| Compound | Symmetry | Theory | Result |
|---|---|---|---|
| La2SnOS4 | Pbam, #55 | r2SCAN+rVV10 | formation energy per atom -2.06 eV atom⁻¹ |
| Ta3W2In | Cmcm, #63 | DFT-r2SCAN | magnetization M 0.00 μB/atom |